When a Cd dopant on a Ga site in InCuGa2O4 (P-6m2) (1 in 8) is calculated with r2SCAN (remark: doubtful), the total magnetization of the cell is 0.005 Bohr magnetons and the largest atomic spin magnetic moment is 0.000 Bohr magnetons.
When a Si dopant on a N site in rock-salt indium nitride (Fm-3m) (1 in 16) is calculated with HSE06+D3(BJ)-ATM (remark: doubtful), the total magnetization of the cell is 0.250 Bohr magnetons and the largest atomic spin magnetic moment is 0.035 Bohr magnetons.
When a Ga dopant on a Cd site in ordered Cd0.5Zn0.5Se0.5Te0.5 (R3m) (1 in 7) is calculated with revPBE (remark: doubtful), the total magnetization of the cell is 0.333 Bohr magnetons and the largest atomic spin magnetic moment is 0.076 Bohr magnetons.
When an Ag dopant on a Zn site (site 2 of 2) in ordered Mg0.5Zn0.5O (C2/m) (1 in 9) is calculated with PBEsol, the total magnetization of the cell is 1 Bohr magnetons and the largest atomic spin magnetic moment is 0.358 Bohr magnetons.
We ran r2SCAN on an In dopant on a Sn site in rock-salt tin monoselenide (Fm-3m) (1 in 16) (remark: doubtful) and found that its total magnetization of the cell is 0.465 Bohr magnetons and its largest atomic spin magnetic moment is 0.102 Bohr magnetons.
When neutral Cu at an interstitial site in ordered KMg0.5Zn0.5F3 (Fm-3m) (30-atom cell) is calculated with PBEsol+U (remark: doubtful), the total magnetization of the cell is 0.997 Bohr magnetons and the largest atomic spin magnetic moment is 0.310 Bohr magnetons.
When a neutral vacancy on the Sr sublattice in Li2SrHfGe2 (P-62m) (36-atom cell) is calculated with r2SCAN (remark: doubtful: the moment doesn't fit the electron count, so bands are partly filled on this k-mesh), the total magnetization of the cell is 1.06 Bohr magnetons and the largest atomic spin magnetic moment is 0.261 Bohr magnetons.
We ran PBE on an O dopant on a N site (next to 2 Cr and 4 Ti) in CrTiN2 (P4/mmm) (1 in 16) and found that its total magnetization of the cell is 19.44 Bohr magnetons and its largest atomic spin magnetic moment is 2.498 Bohr magnetons.